DFT results

r2SCAN+rVV10 gives a tetragonal-phase (P4mm) BaTiO3 (001) capacitor with a SrO-ended SrRuO3(001) lower electrode and a Pt(001) upper electrode, shorted (17 cation planes thick, ending in TiO2, cubic perovskite SrRuO3 and fcc Pt strained to fit the film, abrupt single-domain model, polarized away from the top interface, at the interface that the polarization points toward) (remark: not checked against measurements) an areal density of Ti(film)–O(electrode) contacts of 6.4 per nm², a shortest distance from a film titanium atom to an electrode oxygen atom of 1.81 Å, an average Ti–O contact length (Ti in the film, O in the electrode) of 1.81 Å, an areal density of O(film)–Sr(electrode) contacts of 25.4 per nm², a shortest distance from a film oxygen atom to an electrode strontium atom of 2.84 Å and an average O–Sr contact length (O in the film, Sr in the electrode) of 2.84 Å. r2SCAN predicts that a (010)-oriented orthorhombic HfO2 surface (space group Pca21, No. 29) (polar orthorhombic structure, axes b < c < a, 20.1 Å slab, with a stepped cut in a cell of 5.24 × 10.10 Å, for the Hf atom 1.00 Å below the outermost atom) has a Bader charge of 2.58 e and a minimum Hf-O distance of 1.932 Å. PBEsol predicts that the band of the Si-O stretch of O bonded to Hf and Si (one mode per cell) at the reacting site after the step O-H* + Hf(MeCp)2Me(OMe) → O-Hf(MeCp)2Me* + MeOH on α-cristobalite SiO2(101) surface with 4.9 single silanol groups per nm² (1.6 nm² supercell) (remark: not checked against measurements; the product may have lower forms; rough, from few k-points) has an integrated IR absorption intensity per cell, summed over both in-plane polarisations of 38 km/mol. DD-PBE0 gives amorphous indium tin zinc oxide (In:Sn:Zn = 1:1:1 in atomic ratio) with interstitial hydrogen (150-atom cell, configuration 3) (remark: a learned potential made the glass; the activation energy is too high, to judge by measurements on In-Ga-Zn oxides) a percolation threshold energy for long-range hopping above the most stable site, charge state +1 of 1.10 eV. LC-ωPBE-D3(BJ)/SMD//B3LYP-D4 gives Si-F hydrolysis of Si(SiH3)3-F by H2O (halogen-etched Si cluster model, aqueous) (no additional explicit H2O molecules, 1 mol/L etchant, direct route without an adduct) (remark: this method missed its lab check) a Δ‡G at 25 °C (greatest increase from the reactants or any preceding local minimum) of 129.3 kJ/mol and a per-bond log10 TST rate (rate in s⁻¹) in water alone at T = 25 °C of -9.9. HISS predicts that an N vacancy near the interface of Si3N4 on GaN(1-100) (4.1 Å into the amorphous Si3N4 from interface 2, at a site bonded to 3 Si, Fermi level at the VBM of GaN, against N2 molecules) (remark: one site in one model; not checked against measurements) has an E^f (q = +1) of 0.34 eV, an E^f (q = 0) of 4.57 eV and an E^f (q = -1) of 8.83 eV. r2SCAN-D4/SMD//B3LYP-D4 gives the aqueous cleavage of the Sn-O bond of Sn(OH)3-OZn(OH)(H2O)2 (a cluster model of an oxide of In, Ga, Zn or Sn, such as IGZO or ITO) by HF with H3O⁺ (3 extra explicit H2O, [preassociated etchant] = 1 M, via initial coordination of the entering group to the metal) (remark: this method missed its lab check; the metal has fewer neighbors than in many solids, so may react far more easily than its film; the metal may hold too few waters; ωB97M-V's barriers on metals are below measured ones; forms with a further bridge, which can be much lower, were left out) a Δ‡G at 25 °C (greatest increase from the reactants or any preceding local minimum) of 36.5 kJ/mol and a log10 of the reaction rate per bond in 1/s from the Eyring equation at 25 °C with the preassociated etchant complex at 1 M of 6.4. PBEsol on HSE06 geometries gives an Al–B defect pair (Al_B–B_N) in h-BN (space group P63/mmc, No. 194) (at the measured lattice, charge -1, spin 1/2, about Cs symmetry, nucleus: N with 3 B at 1.43 to 1.47 Å, 2.51 Å from the atom with the most spin, mean of 2 alike) a ¹⁴N isotropic hyperfine coupling constant of 9.30 MHz, a dipolar hyperfine coupling T of ¹⁴N (A∥ = A_iso + 2T) of 1.84 MHz, a ¹⁴N nuclear quadrupole coupling constant of 0.56 MHz and a net unpaired spin inside the atomic Voronoi polyhedron of 0.035 electrons.